Computed values

* AgPF6 (silver hexafluorophosphate) (Fm-3m): DFT (PBEsol) calculated smallest direct gap 3.095 eV